crystal, system, functional, remark, "segregation energy at the most favorable segregation site, referenced to the lowest-energy bulk Mo site (negative means segregation is favorable) [eV]"
C at the Σ13 (510)[001] symmetric tilt grain boundary in bcc Mo, 1.32 solute atoms per nm², r2SCAN meta-GGA, this method missed its lab check, -2.65